Computed values

Q: What does DFT-PBEsol give for ordered ZnS0.5Se0.5 (P-4m2)?
A: The relative energy E_rel (reference: P3m1 structure) is -5.89 meV/atom.

Q: What does PET-OMAD-S (machine-learned potential) give for SiC (P6_3/mmc)?
A: The relative energy E_rel (reference: P3m1 structure) is 724.5 meV/atom.

Q: What does DFT-PBE give for 4H-ZnS (P6_3mc)?
A: The relative energy E_rel (reference: P3m1 structure) is 0.95 meV/atom.

Q: What does SevenNet-0 (machine-learned potential) give for SnGe (F-43m)?
A: The relative energy E_rel (reference: P3m1 structure) is -17.60 meV/atom.

Task: estimate the DFT (LDA) result for 2H-Si0.5Ge0.5 (remark: doubtful: it includes the strain energy of another functional's geometry).
Answer: relative energy E_rel (reference: P3m1 structure) 1.08 meV/atom

Q: What does GFN1-xTB (tight binding) give for SnSi2 (I4/mmm)?
A: The relative energy E_rel (reference: P3m1 structure) is 24.04 meV/atom.

Q: What does revTPSS give for delafossite CuAlO2 (R-3m) (remark: doubtful: it includes the strain energy of another functional's geometry)?
A: The relative energy E_rel (reference: P3m1 structure) is -467.4 meV/atom.

Q: What does r2SCAN+D3(BJ) give for LiSbS2 (I4_1/amd) (remark: doubtful: it includes the strain energy of another functional's geometry)?
A: The relative energy E_rel (reference: P3m1 structure) is -123.3 meV/atom.

Task: estimate the MACE-MPA-0 (machine-learned potential) result for cubic LaScO3.
Answer: relative energy E_rel (reference: P3m1 structure) 2.49 meV/atom

Q: What does r2SCAN+D3(BJ) give for CuPt-ordered In0.5Ga0.5Sb?
A: The relative energy E_rel (reference: P3m1 structure) is -11.46 meV/atom.

Task: estimate the BLYP result for CdZnTe2 (I-42d) (remark: doubtful: it includes the strain energy of another functional's geometry).
Answer: relative energy E_rel (reference: P3m1 structure) -21.91 meV/atom

Task: estimate the DFT (LDA) result for CuInTe2 (P4/mmm) (remark: doubtful: it includes the strain energy of another functional's geometry).
Answer: relative energy E_rel (reference: P3m1 structure) 149.4 meV/atom

Task: estimate the r2SCAN+D3(BJ) result for Ga2AsBi (P-4m2) (remark: doubtful: it includes the strain energy of another functional's geometry).
Answer: relative energy E_rel (reference: P3m1 structure) -22.80 meV/atom

Task: estimate the DFT (r2SCAN) result for CuIn (R-3m) (remark: doubtful: it includes the strain energy of another functional's geometry).
Answer: relative energy E_rel (reference: P3m1 structure) -47.56 meV/atom